Simulation summary

r²SCAN+rVV10 predicts that a surface N atom (bonded to 2 Al, and to C of the adsorbate; 0.1 Å above the adsorbate-free surface's top heavy atom; one of 2 alike) beside reacted hexafluorobutadiene (split into 3 × F (on Al) and C4F3 (on Al and N)) on bare AlN (101̄0) substrate (surface coverage 1.08 nm⁻²) (remark: other products may be lower) has a minimum bond distance r_min(N–Al) of 1.88 Å, a max. N-Al bond distance of 1.93 Å and a length of the N-C bond to the adsorbed species of 1.27 Å.